When In1 Rh1 Sc4 Zn2 (space group R$\bar{3}$m, No. 166) is calculated with r2SCAN, the Fermi-level density of states is 0.56 per eV per atom. We ran r2SCAN on In1 Ti6 Zn1 (space group P4/mmm, No. 123) and found that its Fermi-level density of states is 0.84 per eV per atom. We ran r2SCAN on ordered YIn$_{0.25}$Ga$_{0.75}$ (space group Pmm2, No. 25) and found that its Fermi-level density of states is 0.55 per eV per atom. When Mg6Ni5Cu (space group Cmmm) is calculated with r2SCAN, the Fermi-level density of states is 0.39 per eV per atom. We ran r2SCAN on Ge1 Pd1 Rh1 (space group F$\bar{4}$3m, No. 216) and found that its Fermi-level density of states is 0.42 per eV per atom. We ran r2SCAN on As2 Eu1 O8 Sr2 (space group R$\bar{3}$m, No. 166) and found that its Fermi-level density of states is 0.053 per eV per atom. We ran r2SCAN on Ag3 Ca3 Zn2 (space group Cmcm, No. 63) and found that its Fermi-level density of states is 0.47 per eV per atom. We ran r2SCAN on Nb4AgGaC2 (space group P-6m2) and found that its Fermi-level density of states is 0.46 per eV per atom. When ZrFeIn5 (space group P4/mmm) is calculated with r2SCAN, the Fermi-level density of states is 0.41 per eV per atom. When Co1 Hf2 Rh1 (space group Fm$\bar{3}$m, No. 225) is calculated with r2SCAN, the Fermi-level density of states is 0.52 per eV per atom. We ran r2SCAN on Fe3 V2 (space group I4/mmm, No. 139) and found that its Fermi-level density of states is 0.60 per eV per atom. We ran r2SCAN on Sn1 Zn1 (space group P6$_3$/mmc, No. 194) and found that its Fermi-level density of states is 0.37 per eV per atom. When Co2 Ir1 Rh1 Si2 Ti2 (space group P$\bar{4}$m2, No. 115) is calculated with r2SCAN, the Fermi-level density of states is 0.032 per eV per atom. We ran r2SCAN on CaNiAl3 (space group I4mm) and found that its Fermi-level density of states is 0.45 per eV per atom. We ran r2SCAN on La4 Si7 (space group C2/m, No. 12) and found that its Fermi-level density of states is 0.46 per eV per atom. When Mg1 Nb1 Pd4 (space group C2/m, No. 12) is calculated with r2SCAN, the Fermi-level density of states is 0.49 per eV per atom. When VAlB4 (space group P6/mmm) is calculated with r2SCAN, the Fermi-level density of states is 0.16 per eV per atom. When Pt3 Y2 Zn1 (space group Fmmm, No. 69) is calculated with r2SCAN, the Fermi-level density of states is 0.62 per eV per atom. We ran r2SCAN on Nb4 O8 Sr1 (space group Cm, No. 8) and found that its Fermi-level density of states is 0.17 per eV per atom. We ran r2SCAN on Sb1 Ti1 Zr1 (space group I4/mmm, No. 139) and found that its Fermi-level density of states is 0.43 per eV per atom. We ran r2SCAN+rVV10 on Ca2IrSb2 (space group C2/m) and found that its Fermi-level density of states is 0.45 per eV per atom. When B6 Np1 (space group Pm$\bar{3}$m, No. 221) is calculated with r2SCAN, the Fermi-level density of states is 0.25 per eV per atom. We ran r2SCAN on Tm3Ru (space group Pnma) and found that its Fermi-level density of states is 0.54 per eV per atom. We ran r2SCAN on DyCrB4 (space group Pbam) and found that its Fermi-level density of states is 0.040 per eV per atom. When Mg2RhPt (space group Fm-3m) is calculated with r2SCAN, the Fermi-level density of states is 0.33 per eV per atom. When Ag2 Al1 Au4 Y1 (space group R$\bar{3}$m, No. 166) is calculated with r2SCAN, the Fermi-level density of states is 0.26 per eV per atom. We ran r2SCAN on MnSi3P3 (space group P21) and found that its Fermi-level density of states is 0.21 per eV per atom. We ran r2SCAN on ScZr5 (space group P-62m) and found that its Fermi-level density of states is 0.64 per eV per atom. We ran r2SCAN on Ba4 Ir3 O10 (space group Cmce, No. 64) and found that its Fermi-level density of states is 0.069 per eV per atom. When Ag2 F6 Y1 (space group Immm, No. 71) is calculated with r2SCAN, the Fermi-level density of states is 0.21 per eV per atom. We ran r2SCAN on Sc7Ru2Se2 (space group Imm2) and found that its Fermi-level density of states is 0.72 per eV per atom. When Ir6 Mn1 Nb1 (space group P$\bar{6}$m2, No. 187) is calculated with r2SCAN, the Fermi-level density of states is 0.55 per eV per atom.